1. TaFeCoPb [F$\bar{4}$3m]: PET-OMat-S (machine-learned potential) bulk modulus K 174 GPa
2. Ag$_9$Li [P4/mmm], on the lattice of Ag9Cu: r²SCAN lowest zone-centre optic mode frequency (negative when imaginary) 31.50 cm^-1
3. InGaTe$_5$ [Cmc2$_1$]: rVV10 (remark: doubtful) m$_h$* (harmonic average over directions) 0.353 m0
4. Cu$_3$Sn$_2$S$_2$ [R$\bar{3}$m], on the lattice of Pd3Sn2S2: HSE (remark: doubtful) N(E) within ~0.2 eV of E$_F$ 0.402 states/eV per atom
5. Ta4MoW5 [P4/mmm]: HSE bulk modulus K 273 GPa
6. InAl$_2$N$_3$ [I$\bar{4}$m2], +1.5% uniaxial strain along [110]: r²SCAN (remark: without LO-TO splitting) highest optical phonon frequency at Γ 731 cm^-1
7. Na3In3SeS5 [P31m], at 1 GPa: r²SCAN cell volume per atom 21.2 Å3/atom
8. CaCdGe [P4/nmm]: r²SCAN lowest zone-centre optic mode frequency (negative when imaginary) 82.27 cm^-1
9. PtSiP$_2$ [P$\bar{4}$m2]: PET-OMat-S (machine-learned potential) E$_{form}$ -0.34 eV/atom
10. HfAl$_2$ [Cmmm]: GGA-PBEsol Debye characteristic temperature from elastic data 424.3 K
11. B$_5$PAsSb$_3$ [R3m], +0.75% biaxial strain in the (10-10) plane: B3LYP calculated band gap 1.72 eV
12. Mg$_3$Zn$_2$Te$_5$ [I$\bar{4}$m2], +1.5% uniaxial strain along [001]: GGA-PBEsol lowest zone-centre optic mode frequency (negative when imaginary) 31.54 cm^-1, mean electronic dielectric constant ε$_∞$ 6.824, static refractive index n(0) averaged over directions 2.612, optical birefringence (extraordinary minus ordinary) -0.030
13. NaAgN$_2$O$_6$ [R$\bar{3}$]: HSE06+BSE E$_b$ (lowest direct exciton) 2.910 eV, energy of the lowest optically active exciton 2.827 eV
14. LaAlPAs [R3m]: rev-vdW-DF2 (remark: without LO-TO splitting) highest optical phonon frequency at Γ 410 cm^-1
15. BaCa$_2$O$_3$ [Immm], on the lattice of BaSr2O3: MACE-MPA-0 (machine-learned potential) (remark: without LO-TO splitting) highest optical phonon frequency at Γ 312 cm^-1
16. OsOI$_2$ [Immm]: r²SCAN+D3(BJ) lowest zone-centre optic mode frequency (negative when imaginary) 62.94 cm^-1
17. RaPbSeO$_6$ [P312], on the lattice of RaPbTeO6: r²SCAN average distance from each atom to its closest neighbor 1.993 Å, average Se-site bond length (6 nearest neighbors) 1.839 Å
18. Cu$_3$WAs$_2$ [P$\bar{4}$m2], on the lattice of CrCu3As2: r²SCAN average distance from each atom to its closest neighbor 2.433 Å, average W-site bond length (12 nearest neighbors) 2.643 Å
19. Ti3C2N [P-3m1], +0.8% uniaxial strain along [1-100]: r²SCAN mean lateral strain ε$_{lat}$ -0.150 %
20. TiVBr$_6$ [P$\bar{3}$1m]: revTPSS net magnetic moment μ 0.00 Bohr magnetons per atom
21. Ti2MoAl [P4/mmm]: PET-OMat-S (machine-learned potential) cell volume per atom 16.2 Å3/atom
22. Ta$_4$NbW [C2/m], -1.6% biaxial strain in the (010) plane: PET-OMAD-S (machine-learned potential) lowest zone-centre optic mode frequency (negative when imaginary) 95.27 cm^-1
23. Ca$_2$Rh$_3$As [R$\bar{3}$m], +1% biaxial strain in the (0001) plane: DFT-LDA N(E) within ~0.2 eV of E$_F$ 0.544 states/eV per atom
24. Mg$_2$ZnCu$_2$O$_5$ [Imm2]: PBEsol+U cell volume per atom 11.7 Å3/atom
25. CuAl2PS2 [I-4m2]: AM05 calculated minimum direct band gap 1.093 eV
26. LaScZn$_2$ [Fm$\bar{3}$m]: GGA-PBEsol cell volume per atom 21.8 Å3/atom
27. Fe4AsP3Te4 [P1]: MACE-MPA-0 (machine-learned potential) Voigt–Reuss–Hill shear modulus 74.86 GPa, VRH-averaged elastic modulus E 163.7 GPa, max. Γ phonon freq. (computed cell) 315.0 cm^-1, E$_{mix}$ (ref. FePTe and FeAsTe, both P21/c) 2.817 meV atom⁻¹, Poisson's ratio (Hill) 0.093, polycrystalline longitudinal sound velocity 4.719 km s⁻¹
28. CaCuF$_6$ [R$\bar{3}$], -0.8% biaxial strain in the (0001) plane: WC spin polarisation near the Fermi level 99.90 %, largest local spin magnetic moment μ$_{spin}$ 0.469 Bohr magnetons
29. Cu$_2$CdSiSTe$_2$Se [Cm], +1.2% shear strain between [100] and [010]: evGW0@r²SCAN calculated minimum direct band gap 0.995 eV
30. RbAgTe [P-6m2]: DFT-LDA (remark: without LO-TO splitting) highest optical phonon frequency at Γ 154 cm^-1
31. In$_2$Al$_2$P$_3$Sb [R3m]: PET-OMat-S (machine-learned potential) (remark: without LO-TO splitting) highest optical phonon frequency at Γ 418 cm^-1
32. YIrH6 [R-3m]: DFT-LDA cell volume per atom 7.8 Å3/atom